{"formula": "Pb2HgO2IBr", "sg": "Cm", "xc": "r2SCAN shifted to the HSE06 gap + spin-orbit coupling", "n∞": 2.44, "ε_inf": 5.97, "refractive index at a wavelength of 589 nm": 2.62, "birefringence in the long-wavelength limit": 0.179, "589 nm birefringence": 0.237, "energy at which direct absorption first reaches 1 per micrometre [eV]": 2.98}
{"formula": "Pb4Eu3BiO14", "sg": "R-3m", "xc": "r2SCAN shifted to the HSE06 gap", "n∞": 2.20, "ε_inf": 4.82, "refractive index at a wavelength of 589 nm": 2.30, "birefringence in the long-wavelength limit": 0.003, "589 nm birefringence": 0.022, "energy at which direct absorption first reaches 1 per micrometre [eV]": 2.60}
{"formula": "CaMgBiI", "sg": "R-3m", "xc": "r2SCAN+rVV10 shifted to the HSE06 gap", "n∞": 2.67, "ε_inf": 7.13, "refractive index at a wavelength of 589 nm": 3.11, "birefringence in the long-wavelength limit": 0.058, "589 nm birefringence": 0.214, "energy at which direct absorption first reaches 1 per micrometre [eV]": 2.26}
{"formula": "Ba2GeSe2S2", "sg": "P2_1/m", "xc": "r2SCAN+rVV10 shifted to the HSE06 gap", "n∞": 2.32, "ε_inf": 5.39, "refractive index at a wavelength of 589 nm": 2.46, "birefringence in the long-wavelength limit": 0.070, "589 nm birefringence": 0.140, "energy at which direct absorption first reaches 1 per micrometre [eV]": 2.73}